| Compound | System | Theory | Remark | Result |
|---|---|---|---|---|
| a-GaZnO (Ga:Zn = 5:1) | O vacancy holding one H (charge 0; as H on metal; the missing O was bonded to 3 Ga and 1 Zn; nearest metals Ga at 1.6 Å, Ga at 1.9 Å, Ga at 2.3 Å, Zn at 2.7 Å and Ga at 3.4 Å) | HSE06 on r2SCAN geometries | not checked against measurements; a learned potential made the glass; this form is never the stable one in HSE06 | rms width of the whole ESR spectrum from In, Ga and H hyperfine coupling 90.3 mT; standard deviation σ of the entire In, Ga and H hyperfine pattern in ESR after removing the nucleus with the largest contribution 27.8 mT; PR_spin (fraction of cell, ≈170 atoms) 0.036 |
| amorphous In-Ga-Zn oxide (In:Ga:Zn = 1:4:1) | O vacancy (charge +1) | r2SCAN | not checked against measurements; a learned potential made the glass; such forms are almost never the stable ones; some sites may ionize in a larger cell | rms width of the whole ESR spectrum from In, Ga and H hyperfine splittings (mean of 29 sites) 164.8 mT; minimum standard deviation of the full EPR spectrum due to In, Ga and H hyperfine coupling among 29 sites 34.6 mT; SD of the complete ESR hyperfine pattern from In, Ga and H (maximum of 29 sites) 851.9 mT; spread in overall ESR rms width from combined In, Ga and H hfs (1σ over 29 sites) 192.2 mT |
| low-density amorphous InGaZnO₄ (4.75 g/cm³) | O vacancy (charge +1; the missing O was bonded to 1 In and 2 Ga; nearest metals In at 1.8 Å, Ga at 1.8 Å, Ga at 2.8 Å, Ga at 3.2 Å and Zn at 3.6 Å) | r2SCAN | not checked against measurements; a learned potential made the glass; this form is never the stable one in HSE06 | rms width of the whole ESR spectrum from In, Ga and H hyperfine coupling 149.6 mT; standard deviation σ of the entire In, Ga and H hyperfine pattern in ESR after removing the nucleus with the largest contribution 55.7 mT; PR_spin (fraction of cell, ≈170 atoms) 0.051 |
| amorphous In-Ga-Zn-O (In:Ga:Zn = 1:2:1) | interstitial H (charge 0; as H on metal; nearest metals Ga at 1.7 Å, Ga at 2.7 Å, In at 2.9 Å, Ga at 3.0 Å and Ga at 3.1 Å) | r2SCAN | not checked against measurements; a learned potential made the glass; this form is never the stable one in HSE06 | rms width of the whole ESR spectrum from In, Ga and H hyperfine coupling 20.5 mT; standard deviation σ of the entire In, Ga and H hyperfine pattern in ESR after removing the nucleus with the largest contribution 11.7 mT; PR_spin (fraction of cell, ≈170 atoms) 0.029 |
| amorphous In-Ga-Zn oxide (In:Ga:Zn = 1:1:4) | O vacancy holding one H (charge 0; as H on metal; the missing O was bonded to 4 Zn; nearest metals Zn at 1.5 Å, Zn at 2.3 Å, Zn at 2.9 Å, Zn at 3.1 Å and Zn at 3.2 Å) | r2SCAN | not checked against measurements; a learned potential made the glass; it may ionize in a larger cell; this form is never the stable one in HSE06 | rms width of the whole ESR spectrum from In, Ga and H hyperfine coupling 8.3 mT; standard deviation σ of the entire In, Ga and H hyperfine pattern in ESR after removing the nucleus with the largest contribution 7.2 mT; PR_spin (fraction of cell, ≈160 atoms) 0.053 |
| amorphous In-Ga-Zn oxide (In:Ga:Zn = 10:1:1) | O vacancy (charge +1; the missing O was bonded to 3 In; nearest metals In at 2.0 Å, In at 2.2 Å, In at 2.3 Å, In at 3.1 Å and In at 3.6 Å) | HSE06 on r2SCAN geometries | not checked against measurements; a learned potential made the glass; it may ionize in a larger cell; this form is never the stable one in HSE06 | rms width of the whole ESR spectrum from In, Ga and H hyperfine coupling 278.8 mT; standard deviation σ of the entire In, Ga and H hyperfine pattern in ESR after removing the nucleus with the largest contribution 57.5 mT; PR_spin (fraction of cell, ≈180 atoms) 0.054 |
| In₂O₃ in the amorphous phase | O vacancy (charge +1; the missing O was bonded to 4 In; nearest metals In at 2.0 Å, In at 2.2 Å, In at 2.3 Å, In at 2.7 Å and In at 3.4 Å) | r2SCAN | not checked against measurements; a learned potential made the glass; it may ionize in a larger cell; this form is never the stable one in HSE06 | rms width of the whole ESR spectrum from In, Ga and H hyperfine coupling 201.7 mT; standard deviation σ of the entire In, Ga and H hyperfine pattern in ESR after removing the nucleus with the largest contribution 94.5 mT; PR_spin (fraction of cell, ≈180 atoms) 0.091 |
| amorphous In-Ga-Zn-O (In:Ga:Zn = 1:3:6) | O vacancy (charge +1; the missing O was bonded to 1 Ga and 3 Zn; nearest metals Zn at 1.7 Å, Zn at 2.0 Å, Zn at 2.6 Å, Ga at 2.7 Å and Ga at 3.4 Å) | HSE06 on r2SCAN geometries | not checked against measurements; a learned potential made the glass; this form is never the stable one in HSE06 | rms width of the whole ESR spectrum from In, Ga and H hyperfine coupling 2.7 mT; standard deviation σ of the entire In, Ga and H hyperfine pattern in ESR after removing the nucleus with the largest contribution 2.2 mT; PR_spin (fraction of cell, ≈150 atoms) 0.039 |
| a-InGaO (In:Ga = 1:1) | O vacancy (charge +1; the missing O was bonded to 3 Ga; nearest metals Ga at 1.8 Å, Ga at 2.5 Å, Ga at 2.7 Å, In at 3.0 Å and Ga at 3.3 Å) | HSE06 on r2SCAN geometries | not checked against measurements; a learned potential made the glass; it may ionize in a larger cell; this form is never the stable one in HSE06 | rms width of the whole ESR spectrum from In, Ga and H hyperfine coupling 97.6 mT; standard deviation σ of the entire In, Ga and H hyperfine pattern in ESR after removing the nucleus with the largest contribution 34.0 mT; PR_spin (fraction of cell, ≈180 atoms) 0.031 |
| amorphous In-Ga-Zn oxide (In:Ga:Zn = 1:3:2) | O vacancy holding two H (charge +1; as two H on metals; the missing O was bonded to 1 In, 1 Ga and 2 Zn; nearest metals Ga at 1.7 Å, Zn at 1.9 Å, Zn at 2.3 Å, In at 2.8 Å and Zn at 3.5 Å) | LAK on r2SCAN geometries | not checked against measurements; a learned potential made the glass; this form is never the stable one in HSE06 | rms width of the whole ESR spectrum from In, Ga and H hyperfine coupling 19.8 mT; standard deviation σ of the entire In, Ga and H hyperfine pattern in ESR after removing the nucleus with the largest contribution 4.0 mT; PR_spin (fraction of cell, ≈170 atoms) 0.020 |
| a-GaZnO (Ga:Zn = 2:1) | interstitial H (charge 0; with a neutral H atom or a hole on O) | LAK on r2SCAN geometries | not checked against measurements; a learned potential made the glass; such forms are almost never the stable ones; some sites aren't minima in HSE06 | rms width of the whole ESR spectrum from In, Ga and H hyperfine splittings (mean of 4 sites) 14.5 mT; minimum standard deviation of the full EPR spectrum due to In, Ga and H hyperfine coupling among 4 sites 7.7 mT; SD of the complete ESR hyperfine pattern from In, Ga and H (maximum of 4 sites) 17.0 mT; spread in overall ESR rms width from combined In, Ga and H hfs (1σ over 4 sites) 4.6 mT |
| a-InGaO (In:Ga = 1:2) | O vacancy (charge +1; the missing O was bonded to 3 Ga; nearest metals Ga at 1.6 Å, Ga at 1.9 Å, Ga at 2.2 Å, In at 3.2 Å and Ga at 3.7 Å) | r2SCAN | not checked against measurements; a learned potential made the glass; this form is never the stable one in HSE06 | rms width of the whole ESR spectrum from In, Ga and H hyperfine coupling 68.5 mT; standard deviation σ of the entire In, Ga and H hyperfine pattern in ESR after removing the nucleus with the largest contribution 34.5 mT; PR_spin (fraction of cell, ≈180 atoms) 0.042 |
| a-InZnO (In:Zn = 1:3) | O vacancy (charge +1) | HSE06 on r2SCAN geometries | not checked against measurements; a learned potential made the glass; such forms are almost never the stable ones; most sites may ionize in a larger cell; some sites ionize in HSE06 | rms width of the whole ESR spectrum from In, Ga and H hyperfine splittings (mean of 16 sites) 150.8 mT; minimum standard deviation of the full EPR spectrum due to In, Ga and H hyperfine coupling among 16 sites 10.9 mT; SD of the complete ESR hyperfine pattern from In, Ga and H (maximum of 16 sites) 450.7 mT; spread in overall ESR rms width from combined In, Ga and H hfs (1σ over 16 sites) 163.6 mT |
| amorphous In-Ga-Zn-O (In:Ga:Zn = 2:1:2) | O vacancy (charge +1; the missing O was bonded to 2 In and 2 Zn; nearest metals In at 2.3 Å, In at 2.3 Å, Zn at 2.7 Å, Zn at 3.1 Å and In at 3.7 Å) | LAK on r2SCAN geometries | not checked against measurements; a learned potential made the glass; it may ionize in a larger cell; this form is never the stable one in HSE06 | rms width of the whole ESR spectrum from In, Ga and H hyperfine coupling 409.9 mT; standard deviation σ of the entire In, Ga and H hyperfine pattern in ESR after removing the nucleus with the largest contribution 44.5 mT; PR_spin (fraction of cell, ≈160 atoms) 0.058 |
| a-InGaO (In:Ga = 3:1) | O vacancy (charge +1; the missing O was bonded to 4 In; nearest metals In at 2.0 Å, In at 2.2 Å, In at 2.3 Å, In at 3.0 Å and Ga at 3.2 Å) | LAK on r2SCAN geometries | not checked against measurements; a learned potential made the glass; it may ionize in a larger cell; this form is never the stable one in HSE06 | rms width of the whole ESR spectrum from In, Ga and H hyperfine coupling 583.3 mT; standard deviation σ of the entire In, Ga and H hyperfine pattern in ESR after removing the nucleus with the largest contribution 45.4 mT; PR_spin (fraction of cell, ≈180 atoms) 0.037 |
| amorphous Ga-Zn oxide (Ga:Zn = 1:2) | O vacancy (charge +1; the missing O was bonded to 1 Ga and 2 Zn; nearest metals Zn at 1.4 Å, Ga at 1.8 Å, Zn at 3.0 Å, Zn at 3.3 Å and Ga at 3.4 Å) | HSE06 on r2SCAN geometries | not checked against measurements; a learned potential made the glass; this form is never the stable one in HSE06 | rms width of the whole ESR spectrum from In, Ga and H hyperfine coupling 79.8 mT; standard deviation σ of the entire In, Ga and H hyperfine pattern in ESR after removing the nucleus with the largest contribution 0.7 mT; PR_spin (fraction of cell, ≈160 atoms) 0.035 |
| a-GaZnO (Ga:Zn = 1:1) | O vacancy (charge +1; the missing O was bonded to 2 Ga and 1 Zn; nearest metals Ga at 1.8 Å, Zn at 2.5 Å, Ga at 2.7 Å, Zn at 3.6 Å and Ga at 3.7 Å) | r2SCAN | not checked against measurements; a learned potential made the glass; this form is never the stable one in HSE06 | rms width of the whole ESR spectrum from In, Ga and H hyperfine coupling 138.6 mT; standard deviation σ of the entire In, Ga and H hyperfine pattern in ESR after removing the nucleus with the largest contribution 3.9 mT; PR_spin (fraction of cell, ≈160 atoms) 0.020 |
| a-InZnO (In:Zn = 2:1) | O vacancy (charge +1; the missing O was bonded to 2 In and 2 Zn; nearest metals In at 1.8 Å, Zn at 2.3 Å, Zn at 2.6 Å, In at 2.6 Å and Zn at 3.3 Å) | LAK on r2SCAN geometries | not checked against measurements; a learned potential made the glass; it may ionize in a larger cell; this form is never the stable one in HSE06 | rms width of the whole ESR spectrum from In, Ga and H hyperfine coupling 452.7 mT; standard deviation σ of the entire In, Ga and H hyperfine pattern in ESR after removing the nucleus with the largest contribution 12.5 mT; PR_spin (fraction of cell, ≈170 atoms) 0.040 |
| amorphous In-Ga-Zn-O (In:Ga:Zn = 4:1:1) | O vacancy (charge +1; the missing O was bonded to 2 In and 1 Ga; nearest metals In at 1.5 Å, Ga at 2.6 Å, In at 2.7 Å, Zn at 3.2 Å and In at 4.7 Å) | LAK on r2SCAN geometries | not checked against measurements; a learned potential made the glass; this form is never the stable one in HSE06 | rms width of the whole ESR spectrum from In, Ga and H hyperfine coupling 662.3 mT; standard deviation σ of the entire In, Ga and H hyperfine pattern in ESR after removing the nucleus with the largest contribution 7.6 mT; PR_spin (fraction of cell, ≈170 atoms) 0.023 |
| a-GaZnO (Ga:Zn = 1:5) | O vacancy (charge +1; the missing O was bonded to 1 Ga and 2 Zn; nearest metals Ga at 1.8 Å, Zn at 2.0 Å, Zn at 2.7 Å, Zn at 2.8 Å and Zn at 2.8 Å) | LAK on r2SCAN geometries | not checked against measurements; a learned potential made the glass; this form is never the stable one in HSE06 | rms width of the whole ESR spectrum from In, Ga and H hyperfine coupling 75.7 mT; standard deviation σ of the entire In, Ga and H hyperfine pattern in ESR after removing the nucleus with the largest contribution 1.0 mT; PR_spin (fraction of cell, ≈150 atoms) 0.045 |
| amorphous In-Ga-Zn oxide (In:Ga:Zn = 5:1:3) | O vacancy (charge +1; the missing O was bonded to 4 In; nearest metals In at 1.9 Å, In at 2.1 Å, In at 2.1 Å, In at 2.5 Å and Zn at 3.2 Å) | LAK on r2SCAN geometries | not checked against measurements; a learned potential made the glass; the structure isn't a minimum in HSE06; it may ionize in a larger cell; this form is never the stable one in HSE06 | rms width of the whole ESR spectrum from In, Ga and H hyperfine coupling 131.8 mT; standard deviation σ of the entire In, Ga and H hyperfine pattern in ESR after removing the nucleus with the largest contribution 95.8 mT; PR_spin (fraction of cell, ≈170 atoms) 0.104 |
| amorphous In-Ga-Zn-O (In:Ga:Zn = 3:2:1) | O vacancy (charge +1; the missing O was bonded to 2 In and 1 Ga; nearest metals In at 1.8 Å, In at 2.1 Å, Ga at 2.3 Å, In at 3.0 Å and Ga at 3.4 Å) | r2SCAN | not checked against measurements; a learned potential made the glass; it may ionize in a larger cell; this form is never the stable one in HSE06 | rms width of the whole ESR spectrum from In, Ga and H hyperfine coupling 451.8 mT; standard deviation σ of the entire In, Ga and H hyperfine pattern in ESR after removing the nucleus with the largest contribution 30.9 mT; PR_spin (fraction of cell, ≈170 atoms) 0.039 |
| Ga₂O₃ in the amorphous phase | O vacancy holding one H (charge 0; as H on metal; the missing O was bonded to 3 Ga; nearest metals Ga at 1.6 Å, Ga at 2.0 Å, Ga at 2.1 Å, Ga at 3.3 Å and Ga at 3.4 Å) | r2SCAN | not checked against measurements; a learned potential made the glass; this form is never the stable one in HSE06 | rms width of the whole ESR spectrum from In, Ga and H hyperfine coupling 83.2 mT; standard deviation σ of the entire In, Ga and H hyperfine pattern in ESR after removing the nucleus with the largest contribution 40.2 mT; PR_spin (fraction of cell, ≈180 atoms) 0.048 |
| amorphous In-Ga-Zn-O (In:Ga:Zn = 4:2:3) | O vacancy (charge +1; the missing O was bonded to 1 In, 1 Ga and 1 Zn; nearest metals Ga at 1.7 Å, In at 2.3 Å, Zn at 2.4 Å, In at 2.9 Å and Zn at 3.2 Å) | HSE06 on r2SCAN geometries | not checked against measurements; a learned potential made the glass; it may ionize in a larger cell; this form is never the stable one in HSE06 | rms width of the whole ESR spectrum from In, Ga and H hyperfine coupling 76.6 mT; standard deviation σ of the entire In, Ga and H hyperfine pattern in ESR after removing the nucleus with the largest contribution 32.2 mT; PR_spin (fraction of cell, ≈170 atoms) 0.038 |
| amorphous In-Ga-Zn-O (In:Ga:Zn = 3:1:2) | O vacancy holding one H (charge 0; as H on metal; the missing O was bonded to 3 In; nearest metals In at 2.0 Å, In at 2.2 Å, In at 2.4 Å, Zn at 3.4 Å and Zn at 3.5 Å) | HSE06 on r2SCAN geometries | not checked against measurements; a learned potential made the glass; it may ionize in a larger cell; this form is never the stable one in HSE06 | rms width of the whole ESR spectrum from In, Ga and H hyperfine coupling 754.4 mT; standard deviation σ of the entire In, Ga and H hyperfine pattern in ESR after removing the nucleus with the largest contribution 87.6 mT; PR_spin (fraction of cell, ≈170 atoms) 0.024 |
| amorphous In-Ga-Zn-O (In:Ga:Zn = 2:3:1) | O vacancy (charge +1; the missing O was bonded to 2 In and 2 Ga; nearest metals In at 2.0 Å, In at 2.4 Å, Ga at 2.4 Å, Ga at 2.7 Å and Zn at 3.1 Å) | HSE06 on r2SCAN geometries | not checked against measurements; a learned potential made the glass; it may ionize in a larger cell; this form is never the stable one in HSE06 | rms width of the whole ESR spectrum from In, Ga and H hyperfine coupling 352.1 mT; standard deviation σ of the entire In, Ga and H hyperfine pattern in ESR after removing the nucleus with the largest contribution 50.0 mT; PR_spin (fraction of cell, ≈170 atoms) 0.045 |
| amorphous In-Ga-Zn-O (In:Ga:Zn = 5:1:6) | O vacancy (charge +1; the missing O was bonded to 1 In, 1 Ga and 2 Zn; nearest metals Ga at 1.9 Å, In at 2.0 Å, Zn at 2.0 Å, Zn at 2.8 Å and Zn at 2.9 Å) | r2SCAN | not checked against measurements; a learned potential made the glass; it may ionize in a larger cell; this form is never the stable one in HSE06 | rms width of the whole ESR spectrum from In, Ga and H hyperfine coupling 230.8 mT; standard deviation σ of the entire In, Ga and H hyperfine pattern in ESR after removing the nucleus with the largest contribution 21.7 mT; PR_spin (fraction of cell, ≈160 atoms) 0.072 |
| amorphous In-Ga-Zn-O (In:Ga:Zn = 3:1:1) | O vacancy holding one H (charge 0; as H on metal; the missing O was bonded to 2 In, 1 Ga and 1 Zn; nearest metals In at 2.0 Å, In at 2.1 Å, In at 2.5 Å, Zn at 2.6 Å and Ga at 3.2 Å) | HSE06 on r2SCAN geometries | not checked against measurements; a learned potential made the glass; this form is never the stable one in HSE06 | rms width of the whole ESR spectrum from In, Ga and H hyperfine coupling 295.2 mT; standard deviation σ of the entire In, Ga and H hyperfine pattern in ESR after removing the nucleus with the largest contribution 144.4 mT; PR_spin (fraction of cell, ≈170 atoms) 0.047 |
| amorphous In-Zn oxide (In:Zn = 1:1) | O vacancy (charge +1; the missing O was bonded to 1 In and 3 Zn; nearest metals In at 1.7 Å, Zn at 2.2 Å, Zn at 2.4 Å, Zn at 2.9 Å and Zn at 3.3 Å) | HSE06 on r2SCAN geometries | not checked against measurements; a learned potential made the glass; it may ionize in a larger cell; this form is never the stable one in HSE06 | rms width of the whole ESR spectrum from In, Ga and H hyperfine coupling 400.6 mT; standard deviation σ of the entire In, Ga and H hyperfine pattern in ESR after removing the nucleus with the largest contribution 8.8 mT; PR_spin (fraction of cell, ≈160 atoms) 0.044 |